- scandium(III) telluride (space group P1̄), neutral point defect Cuᵢ, supercell size: 30 atoms, chemical potential limit: Te-rich: r2SCAN+D3(BJ) (remark: doubtful: it includes the strain energy of another functional's geometry) energy of formation 0.77 eV
- MgHfPtPd (space group F4̄3m), neutral point defect Hf_Pt, 32-atom supercell, referenced to the pure elements: GGA-PBEsol energy of formation 3.59 eV
- Ca₆LaTe₈ (space group I4/mmm), neutral point defect v_Te (6-fold site), 30-atom supercell, referenced to the pure elements: GGA-PBEsol energy of formation 1.69 eV
- MnFePtNi (space group Imm2), neutral point defect Ni_Mn, 32-atom supercell, referenced to the pure elements: PET-OMat-S (machine-learned potential) energy of formation 0.30 eV
- Y₄Pd₃Cu (space group Pmm2), neutral point defect v_Y (next to 2 Cu and 5 Pd), 32-atom supercell, referenced to the pure elements: PET-MAD-S 1.6 (machine-learned potential) energy of formation 2.97 eV
- InAlAsSb (space group R3m), neutral As interstitial, 28-atom cell, from the pure elements: SCAN (remark: doubtful: it includes the strain energy of another functional's geometry) energy of formation 2.55 eV
- MgZn₅S₅Se (space group P3m1), neutral point defect Se_S (site 5 of 5), 48-atom supercell, referenced to the pure elements: PET-OMat-S (machine-learned potential) energy of formation 0.24 eV
- Pd₃Sb₂ (space group Ibam), neutral point defect v_Sb, supercell size: 30 atoms, chemical potential limit: Pd-rich: r²SCAN energy of formation 1.09 eV
- YRuGa₅ (space group P4/mmm), neutral point defect Ru_Y, 28-atom supercell, referenced to the pure elements: HSE (remark: doubtful: it includes the strain energy of another functional's geometry) energy of formation 4.30 eV
- vanadium digermanide (space group I4/mmm), neutral point defect Bᵢ, supercell size: 27 atoms, chemical potential limit: V-rich: HSE (remark: doubtful: it includes the strain energy of another functional's geometry) energy of formation 0.87 eV
- TiHf₂NbC₄ (space group P2/m), neutral point defect v_Hf (site 2 of 2), 32-atom supercell, referenced to the pure elements: r²SCAN energy of formation 7.70 eV
- Ti₅VAlC₃ (space group R3m), neutral point defect Ti_V, 40-atom supercell, referenced to the pure elements: MACE-MPA-0 (machine-learned potential) energy of formation -1.06 eV
- Nb₁₀Si₆C (space group P3̄1m), neutral point defect Nbᵢ, 34-atom supercell, referenced to the pure elements: r2SCAN+SOC energy of formation 5.21 eV
- Sr₆RhGa₂ (space group P31m), neutral point defect v_Sr (12-fold site), 27-atom supercell, referenced to the pure elements: r²SCAN energy of formation 1.25 eV
- LiTcF6 (space group Fm-3m), neutral Li-on-Tc antisite, 32-atom cell, from the pure elements: OFR2 (remark: doubtful: it includes the strain energy of another functional's geometry) energy of formation 7.99 eV
- V₂ZnN (space group P6₃/mmc), neutral point defect N_Zn, 32-atom supercell, referenced to the pure elements: HSE (remark: doubtful: it includes the strain energy of another functional's geometry) energy of formation 1.62 eV